At the r²SCAN level, SrRhAl4Si2 (space group P4/mmm, No. 123) shows a resistivity × MFP, worst axis of 41.5 ×10⁻¹⁶ Ω m². According to r²SCAN, Li2MnPtO6 (space group C2, No. 5) has a resistivity × MFP, worst axis of 179 ×10⁻¹⁶ Ω m² and a transport spin polarisation of 100 %. According to r²SCAN, Fe3Rh4Ge (space group P4/mmm) has a resistivity × MFP, worst axis of 34.7 ×10⁻¹⁶ Ω m² and a transport spin polarisation of -26 %. According to r²SCAN, Ca4PtN (space group C2/c, No. 15) has a resistivity × MFP, worst axis of 79.2 ×10⁻¹⁶ Ω m². According to r2SCAN+rVV10, AgGe5Te6 (space group C2/m, No. 12) has a resistivity × MFP, worst axis of 24.9 ×10⁻¹⁶ Ω m². At the r²SCAN level, La2RuIr3As4 (space group P-4m2, No. 115) shows a resistivity × MFP, worst axis of 48.3 ×10⁻¹⁶ Ω m². According to r²SCAN, ordered ScTe0.5S0.5 (space group P63/mmc, No. 194) has a resistivity × MFP, worst axis of 80.2 ×10⁻¹⁶ Ω m². According to r²SCAN, CaNiPdSi2 (space group I-4m2, No. 119) has a resistivity × MFP, worst axis of 12.1 ×10⁻¹⁶ Ω m². At the r²SCAN level, MgPd2PtB (space group P4/mmm) shows a resistivity × MFP, worst axis of 12.1 ×10⁻¹⁶ Ω m². According to r²SCAN, Zr3CoIn (space group C2/m, No. 12) has a resistivity × MFP, worst axis of 55.2 ×10⁻¹⁶ Ω m². At the r²SCAN level, MnN (space group P63/mmc) shows a resistivity × MFP, worst axis of 22.7 ×10⁻¹⁶ Ω m². According to r2SCAN+rVV10, CaAg8Te6 (space group R-3, No. 148) has a resistivity × MFP, worst axis of 32.6 ×10⁻¹⁶ Ω m². At the r²SCAN level, CaAgAu2Ga2 (space group P-3m1) shows a resistivity × MFP, worst axis of 17.2 ×10⁻¹⁶ Ω m². At the r²SCAN level, YPdAl (space group Pnma, No. 62) shows a resistivity × MFP, worst axis of 26.2 ×10⁻¹⁶ Ω m². At the r²SCAN level, RaCe2EuO6 (space group Pmc21) shows a resistivity × MFP, worst axis of 750 ×10⁻¹⁶ Ω m² and a transport spin polarisation of 100 %. According to r²SCAN, SrPdCuAs2 (space group P4/nmm, No. 129) has a resistivity × MFP, worst axis of 21.6 ×10⁻¹⁶ Ω m². At the r²SCAN level, AlB2-type terbium diboride shows a resistivity × MFP, worst axis of 15.1 ×10⁻¹⁶ Ω m². At the r²SCAN level, InGa4Al (space group C2/m, No. 12) shows a resistivity × MFP, worst axis of 16.6 ×10⁻¹⁶ Ω m². At the r²SCAN level, La4Al3Si (space group Pmm2) shows a resistivity × MFP, worst axis of 204 ×10⁻¹⁶ Ω m². At the r²SCAN level, Sc2Ru3Al (space group P63/mmc, No. 194) shows a resistivity × MFP, worst axis of 17.7 ×10⁻¹⁶ Ω m² and a transport spin polarisation of -7 %. According to r2SCAN+rVV10, TaS2 (tantalum disulfide) (space group P63/mmc, No. 194) has a resistivity × MFP, worst axis of 240 ×10⁻¹⁶ Ω m² and a transport spin polarisation of 15 %. At the r²SCAN level, Ba5Ge3F (space group I4/mcm, No. 140) shows a resistivity × MFP, worst axis of 108 ×10⁻¹⁶ Ω m². At the r²SCAN level, Nb2CuSn (space group P4/mmm) shows a resistivity × MFP, worst axis of 13.0 ×10⁻¹⁶ Ω m². According to r²SCAN, ScAg3 (space group Pmmn, No. 59) has a resistivity × MFP, worst axis of 22.2 ×10⁻¹⁶ Ω m².